Simulation summary

formula	system	functional	net spin on all the La atoms [electrons]	net spin on all the N atoms [electrons]	net spin on all the O atoms [electrons]	net spin on all the Y atoms [electrons]
hexagonal La2O3	Y dopant on a La site neighboring a N dopant on an O site, charge 0, spin 1/2, on the O site with 6 La at a mean 2.73 Å, about Cs symmetry	r2SCAN on HSE06 geometries	0.04	0.88	0.08	0.00